DFT-r2SCAN gives Y2Ru2O7 in Fd-3m (remark: not an altermagnet, but too close in energy to one to be ranked) a spin polarisation of the current along its most favourable direction of 0.00 %, a largest altermagnetic band splitting of 0.00 eV and an average altermagnetic spin splitting of 0.000 eV.
r2SCAN+U+rVV10 predicts that Mo2OBr2 in No. 12 (remark: not an altermagnet) has a spin polarisation of the current along its most favourable direction of 0.00 %, a largest altermagnetic band splitting of 0.00 eV and an average altermagnetic spin splitting of 0.000 eV.